tetragonal MgCd$_{2}$ZnTe$_{4}$ (I$\bar{4}$); MPB, on r²SCAN+rVV10 with the gap of HSE06; min. pitch of two adjacent waveguides operating at 1310 nm 1295 nm